* PdSnZr (P63/mmc), neutral Pd-site vacancy, 36-atom simulation cell: r²SCAN average displacement of first-nearest-neighbor atoms away from the defect site 0.011 Å, maximum change in position of a host atom 0.199 Å